Computed values

## Ba2AsTaO6 in Fm-3m, no. 225
DFT-PBEsol results
remark: without LO-TO splitting
highest optical phonon frequency at Γ: 774 cm^-1